formula & symmetry & case & functional & remark & result \\
\hline
monoclinic HfO2 & P21/c, monoclinic & Mg-on-Hf substitution, charge 0, C1 symmetry, atom: the defect's O, with 1 O, 2 Hf and 1 Mg as neighbours & r²SCAN & - & highest single-atom vibrational wavenumber with all other atoms frozen 635 cm^-1; Einstein-oscillator wavenumber ν̃_E for one atom vibrating along its second-stiffest axis in an otherwise rigid lattice 546 cm^-1; single-atom vibrational frequency in the softest direction with all other atoms frozen 297 cm^-1 \\
Si & - & N-Ge pair (N_Si–Ge_Si), charge -1, C3v symmetry, atom: the defect's N, with 3 Si as neighbours & r²SCAN & - & highest single-atom vibrational wavenumber with all other atoms frozen 621 cm^-1; Einstein-oscillator wavenumber ν̃_E for one atom vibrating along its second-stiffest axis in an otherwise rigid lattice 611 cm^-1; single-atom vibrational frequency in the softest direction with all other atoms frozen 296 cm^-1 \\
GaN & - & F-on-N substitution, charge +2, C3v symmetry, atom: the defect's F, with 4 Ga as neighbours & RPBE at r2SCAN's lattice & - & highest local vibrational mode (LVM) frequency with only this atom allowed to move (72-site supercell, single-k-point sampling) 247 cm^-1 \\
4H-SiC & - & P-Cl pair (P_C–Cl_C), 4H polytype, charge -1, C1 symmetry, atom: the defect's P, with 4 Si as neighbours & r²SCAN & - & highest single-atom vibrational wavenumber with all other atoms frozen 527 cm^-1; Einstein-oscillator wavenumber ν̃_E for one atom vibrating along its second-stiffest axis in an otherwise rigid lattice 500 cm^-1; single-atom vibrational frequency in the softest direction with all other atoms frozen 424 cm^-1 \\
ZnO & - & N-Al pair (N_O–Al_Zn), charge 0, Cs symmetry, atom: the defect's N, with 1 Al and 3 Zn as neighbours & r²SCAN & - & highest single-atom vibrational wavenumber with all other atoms frozen 711 cm^-1; Einstein-oscillator wavenumber ν̃_E for one atom vibrating along its second-stiffest axis in an otherwise rigid lattice 568 cm^-1; single-atom vibrational frequency in the softest direction with all other atoms frozen 554 cm^-1 \\
α-Al2O3 & R-3c & C on Al's site next to C on Al's site, charge -4, C1 symmetry, atom: the other of the defect's two C, with 1 C, 1 O and 1 Al as neighbours & r²SCAN & - & highest single-atom vibrational wavenumber with all other atoms frozen 1429 cm^-1; Einstein-oscillator wavenumber ν̃_E for one atom vibrating along its second-stiffest axis in an otherwise rigid lattice 1099 cm^-1; single-atom vibrational frequency in the softest direction with all other atoms frozen 533 cm^-1 \\
β-Si3N4 & P63/m, hexagonal & Si self-interstitial, charge -3, C3h symmetry, atom: the defect's Si, with 3 Si and 3 N as neighbours & RPBE at r2SCAN's lattice & - & highest single-atom vibrational wavenumber with all other atoms frozen 440 cm^-1 \\
α-quartz SiO2 & - & N-Ge pair (N_O–Ge_Si), charge 0, C1 symmetry, atom: the defect's N, with 1 Si and 1 Ge as neighbours & r²SCAN & - & highest single-atom vibrational wavenumber with all other atoms frozen 905 cm^-1; Einstein-oscillator wavenumber ν̃_E for one atom vibrating along its second-stiffest axis in an otherwise rigid lattice 455 cm^-1; single-atom vibrational frequency in the softest direction with all other atoms frozen 275 cm^-1 \\
m-ZrO2 & - & O self-interstitial, charge 0, at a 3-fold site of O, C1 symmetry, atom: the defect's O, with 1 O and 3 Zr as neighbours & r²SCAN & - & highest single-atom vibrational wavenumber with all other atoms frozen 680 cm^-1; Einstein-oscillator wavenumber ν̃_E for one atom vibrating along its second-stiffest axis in an otherwise rigid lattice 410 cm^-1; single-atom vibrational frequency in the softest direction with all other atoms frozen 283 cm^-1 \\
diamond-cubic Ge & Fd-3m & P on Ge's site next to interstitial H, at the measured lattice, charge 0, C3v symmetry, atom: the defect's P, with 3 Ge as neighbours & r²SCAN & the structure may be metastable in r2SCAN & highest single-atom vibrational wavenumber with all other atoms frozen 305 cm^-1; Einstein-oscillator wavenumber ν̃_E for one atom vibrating along its second-stiffest axis in an otherwise rigid lattice 304 cm^-1; single-atom vibrational frequency in the softest direction with all other atoms frozen 245 cm^-1 \\
monoclinic ZnGaInO4 & P2/m, monoclinic & H-N pair (H_i–N_O), Ga and Zn ordered in rows, charge 0, Cs symmetry, atom: the defect's H, with 1 N as neighbours & r²SCAN & - & highest single-atom vibrational wavenumber with all other atoms frozen 3415 cm^-1; Einstein-oscillator wavenumber ν̃_E for one atom vibrating along its second-stiffest axis in an otherwise rigid lattice 963 cm^-1; single-atom vibrational frequency in the softest direction with all other atoms frozen 914 cm^-1 \\
HfSiO4 & I41/amd & P on Si's site, charge +1, D2d symmetry, atom: the defect's P, with 4 O as neighbours & r²SCAN & - & highest single-atom vibrational wavenumber with all other atoms frozen 808 cm^-1; Einstein-oscillator wavenumber ν̃_E for one atom vibrating along its second-stiffest axis in an otherwise rigid lattice 705 cm^-1; single-atom vibrational frequency in the softest direction with all other atoms frozen 705 cm^-1 \\